Calculations on an extra carbon atom in an interstitial position near the Al$_2$O$_3$/SiC(0001) boundary (4H polytype) (3.6 Å into the 4H-SiC from interface 2, the C face, (000-1), of 4H-SiC against Al2O3, bonded to 1 C + 3 Si at charge +2, bonded to 1 C + 3 Si at charge -2) with HISS (remark: one site in one model; includes a wider rearrangement of the stack; not converged with the cell's size; the same calculation in HSE06 missed its lab check) yield a transition level above valence band of 4H-SiC (-1/-2) of 2.84 eV.
With LAK ΔSCF on r2SCAN geometries, we obtain for the nearest metal to an H on metal at an O vacancy holding one H (charge -1; with two electrons trapped on metals) in amorphous multicomponent oxide with In, Ga and Zn cations in a mole ratio of 3:1:1 (remark: not checked against measurements; a learned potential made the glass; without the cell's charged background, about 0.2 eV higher per unit of positive charge; most sites may ionize in a larger cell; some sites aren't minima in HSE06; some sites include a lasting rearrangement of the glass; most sites are probably less stable than at charge +1) a core-level Zn 2p binding-energy shift (relative to its element's mean in the defect-free film, mean over 14 sites where that is Zn) of -0.02 eV, a core-level Zn 2p binding-energy shift (relative to its element's mean in the defect-free film, lowest of 14 sites where that is Zn) of -0.39 eV, a core-level Zn 2p binding-energy shift (relative to its element's mean in the defect-free film, highest of 14 sites where that is Zn) of 0.86 eV, a core-level Zn 2p binding-energy shift (relative to its element's mean in the defect-free film, mean over the 9 sites where it's bonded to 3 O and 1 H) of -0.02 eV and a core-level Zn 2p binding-energy shift (relative to its element's mean in the defect-free film, mean over the 4 sites where it's bonded to 4 O and 1 H) of -0.02 eV.
With r2SCAN on HSE06 geometries, we obtain for a Ca dopant on an Al site complexed with a N vacancy in wurtzite AlN (P6$_3$mc, #186) (charge +1, spin 1/2, about Cs symmetry, nucleus: Ca with 4 N at 2.19 to 2.87 Å, part of the defect, 3.11 Å from the atom with the most spin) a quadrupole coupling eQVzz/h of ⁴³Ca of -2.62 MHz and a net spin on the atom (in its Voronoi cell) of 0.161 electrons.
With r2SCAN, we obtain for an O atom (bonded to 3 Ga; 3.53 Å from the defect) at an O vacancy holding one H (charge +1; as H on metal; the missing O was bonded to 3 Ga; nearest metals Ga at 1.6 Å, Ga at 2.2 Å, Ga at 2.7 Å, Zn at 3.2 Å and Ga at 3.5 Å) in a-Ga-Zn-O (cation ratio Ga:Zn = 2:1) (remark: such values missed their lab check; a learned potential made the glass) a quadrupole coupling C_Q of ¹⁷O of 3.99 MHz and a field-gradient asymmetry η of 0.68.
Calculations on interstitial P in cubic Ga$_7$AlAs$_8$ (F$\bar{4}$3m, #216) (alloy with ordered site occupancies) with G0W0 from r2SCAN + r2SCAN relaxation energies (remark: a lower state may be missing; spin-orbit coupling matters here, and is left out; a charge may not be stable; not converged with the cell's size; not checked against measurements) yield a transition level above valence band (+1/0) of 0.90 eV and a transition level above valence band (0/-1) of 0.93 eV.
Calculations on (N$_2$)_i in a-InZnO (In:Zn = 1:3) (charge 0, as an N2 molecule, with N bonded to In at 2.47 Å, and N bonded to Zn at 2.18 Å) with r2SCAN (remark: a learned potential made the glass) yield a N-N bond length of 1.096 Å, a highest harmonic wavenumber of the defect's atoms, with the host held of 2352 cm-1 and a mean Bader charge of that N of -0.06 e.
With PBEsol + harmonic transition-state theory on rescaled r2SCAN geometries and vibrations, we obtain for migration of the Cl interstitial in cubic Mo$_3$Si (Pm$\bar{3}$n, #223) (remark: not checked against measurements; one hop wasn't confirmed by a DFT saddle, so a barrier may be higher; most of the impurity would be trapped at vacancies, so a measured diffusivity would be lower) a log10 of the diffusivity in m²/s (100 °C) of -9.3, a log10 of the diffusivity in m²/s (400 °C) of -8.4, a log10 of the diffusivity in m²/s (800 °C) of -8.0, an activation energy of diffusion (Arrhenius slope at 400 °C) of 0.14 eV and a log10 of the diffusion prefactor D0 in m²/s (400 °C) of -7.3.
With r2SCAN, we obtain for P-4m2 GaAlAs$_2$ doped with 1.4×10²¹ cm⁻³ Cd (12.5% of the Ga sites) (ordered alloy, periodically repeated neutral dopants, lattice constants fixed at the undoped r2SCAN values, no SOC) (remark: the same calculation in HSE06 missed its lab check) an optical effective mass along c (undoped host with as many holes in rigid bands) of 0.510 m_e and an optical effective mass perpendicular to c (undoped host with as many holes in rigid bands) of 0.510 m_e.